Calculated properties

| crystal | space group | theory | mass per unit volume [g cm⁻³] | formation energy with respect to competing phases [meV per atom] | cohesive energy Ec [eV per atom] |
|---|---|---|---|---|---|
| SbSe2 | C2/m | r²SCAN+rVV10 | 5.64 | -2 | 2.98 |